formula & space group & system & method & remark & result \\
\hline
TeSeO4 & Pmc21 & - & HSE06+D3 & - & calculated band gap 4.78 eV \\
AgAu$_3$La$_2$ & Fmmm & Hg-for-Au substitution (site 1 of 2), 1 in every 18 substituted & SG4 & - & mean density of states in a window of roughly ±0.4 eV centred on E$_F$ 0.737 states/eV per atom \\
MnBiS2Br & C2/m & - & DFT (PBEsol) & not the ground state & calculated band gap 0.33 eV \\
CrP (chromium phosphide) & - & (100) film, ≈9 Å thick, Cr → V substitution at the outermost Cr sites & DFT (PBEsol) & - & work function Φ 4.47 eV \\
MnSi$_2$ (manganese disilicide) & - & (001) film, ≈15 Å thick, Si → Sn substitution at the outermost Si sites & r2SCAN meta-GGA & - & calculated band gap 0.00 eV \\
chalcopyrite cadmium silicon phosphide & - & Sb-for-P substitution, 1 in every 16 substituted & HSE06 hybrid DFT & - & substitutional energy 1.01 eV \\
CrMn$_2$GeS$_6$ & R3 & neutral Cr-on-Mn antisite (site 1 of 2), 30-atom cell, μ$_i$ = μ$_i$(pure element) & SevenNet-0 (machine-learned potential) & - & E$_f$ -0.17 eV \\
Al$_2$NiSr & R3m & Ag-for-Ni substitution, doped with 25% silver & r2SCAN meta-GGA & - & lattice parameter a 4.296 Å; cell length c 17.18 Å; mean distance between the dopant and its 6 nearest neighbours 2.653 Å; lattice volume change on a per-atom basis 3.178 % \\